[rVV10] iron tin lead oxide (FeSnPb2O6) (R3, No. 146) (remark: doubtful): formation energy = -1.43 eV per atom
[r²SCAN] strontium cadmium oxide (Sr2CdO3) (Imm2, No. 44), point defect V_Cd^×, 30-atom cell: net spin moment of the cell = 2 μB, largest spin moment on one atom = 0.244 μB
[r²SCAN] Mn-Ni-Sn compound MnNiSn (P63/mmc, No. 194): volume = 15.3 Å³ per atom
[r²SCAN] Ti-Mo compound Ti2Mo3 (R-3m, No. 166), (11-20) facet, 6.6 Å film: surface energy = 2.57 J/m²
[r2SCAN+rVV10] lead palladium oxide (PbPdO2) (Imma, No. 74), point defect Ni_Pd, 1 in 8: density of states within about 0.4 eV of the Fermi level = 0.076 states/eV per atom
[DD-PBE0] Ga2Zn3CdAg2S8 (P1, No. 1), point defect Te_S (site 2 of 8), 1 in 16: calculated widest gap near the Fermi level = 2.514 eV, calculated gap between filled and empty levels = 2.514 eV
[MACE-MPA-0 (machine-learned potential)] InZnNO (Pca21, No. 29): volume = 14.3 Å³ per atom
[r2SCAN+rVV10] Sr-Pt-Au compound Sr4Pt2Au (R-3m, No. 166), (0001) facet, 8.5 Å film: work function = 2.66 eV
[r²SCAN] Cr-Ni compound CrNi5 (P-62m, No. 189), point defect Al_Ni (next to 3 Cr and 9 Ni), 1 in 30: lattice constant a = 4.320 Å, lattice constant c = 4.076 Å, mean distance from the doped site to its 12 nearest neighbours = 2.506 Å, change in volume per atom = 0.698 %
[HISS] Sc-Ir-Pt compound Sc2IrPt (Cmmm, No. 65), point defect V_Ir^×, 32-atom cell: density of states within about 0.4 eV of the Fermi level = 0.341 states/eV per atom
[optPBE-vdW] ZnBaP2O7 (P-1, No. 2), point defect Sb_Zn, 1 in 4 (remark: doubtful: it includes the strain energy of another functional's geometry): substitution energy = 2.96 eV
[PBEsol+DMFT] scheelite NbLuO4, (001) facet, 10.7 Å film: largest lasting moment of a d shell in the paramagnet = 0.000 μB, largest instantaneous moment of a d shell = 1.395 μB
[HSE06] Cd3S2Te (Fdd2, No. 43): calculated band gap = 1.63 eV
[r²SCAN] Ca-Pt-Sn compound Ca2Pt2Sn (Immm, No. 71), (100) facet, 8.9 Å film: mean distance to the nearest neighbour = 2.781 Å, distance between the film's outermost nuclei = 7.093 Å, shortest distance between two atoms = 2.659 Å
[r²SCAN] HgAg4Ge2S7 (Cc, No. 9), point defect Mn_Ag (site 2 of 4), 1 in 8: substitution energy = -0.89 eV
[HISS] molybdenum chromium ruthenium nitride (Mo2CrRuN4) (P-3m1, No. 164), (10-10) facet, 4.9 Å film: work function = 5.32 eV
[AM05] Fe-Co-Ni compound Fe2Co2Ni (R3m, No. 160), (11-20) facet, 4.9 Å film (remark: doubtful: it includes the strain energy of another functional's geometry): surface energy = 3.15 J/m²
[r²SCAN] La-Ag-In compound LaAg3In2 (P63/mmc, No. 194), point defect V_La^×, 36-atom cell, from the pure elements (remark: doubtful): formation energy = 3.09 eV
[r²SCAN] barium strontium titanium oxide (BaSr2Ti3O9) (P-3m1, No. 164): lattice constant a = 5.577 Å, lattice constant c = 6.824 Å
[optB86b-vdW] Nb2ZrCN2 (P-3m1, No. 164), point defect Pb_Zr, 1 in 4: density of states within about 0.4 eV of the Fermi level = 0.355 states/eV per atom
[LDA] hexagonal MgB2: density of states within about 0.4 eV of the Fermi level = 0.226 states/eV per atom
[HSE06] indium gallium aluminum arsenide (InGa5Al2As8) (C2, No. 5): density = 4.915 g/cm³, mean distance to the nearest neighbour = 2.466 Å, lattice constant a = 8.113 Å, lattice constant b = 11.45 Å, lattice constant c = 8.120 Å, β of the conventional cell = 90.00 °
[vdW-DF-C09] Zr-Mn compound Zr4Mn (I4/m, No. 87), (100) facet, 11.7 Å film: density of states within about 0.2 eV of the Fermi level = 1.090 states/eV per atom
[LMBJ] silver thallium tin fluoride (AgTlSnF6) (P312, No. 149), point defect Li_i^×, 27-atom cell: net spin moment of the cell = 1 μB, largest spin moment on one atom = 0.122 μB